DFT results

monoclinic Fe3Ge2O8 (space group P21/c); hybrid DFT (HSE06); calculated band gap: 1.77 eV
tetragonal ZrHgLi2F8 (space group I-4); DFT (r2SCAN); calculated band gap: 4.65 eV
orthorhombic GaYbCsS3 (space group Cmcm); hybrid DFT (HSE06); calculated band gap: 0.76 eV
triclinic VFeO4 (space group P-1); hybrid DFT (HSE06); calculated band gap: 3.46 eV; vs measured: VFeO4 (phase I, P-1): band gap 2.1 eV
orthorhombic Pt4Ni3Fe4 (space group Immm); hybrid DFT (HSE06); calculated band gap: 0.00 eV
rhombohedral Hf3Rb2OF12 (space group R-3m); DFT (r2SCAN); calculated band gap: 7.03 eV
monoclinic TiK2Po3 (space group C2/c); r2SCAN+rVV10; calculated band gap: 0.57 eV
tetragonal Ru2SrLi2O7 (space group I4/mmm); hybrid DFT (HSE06); calculated band gap: 1.83 eV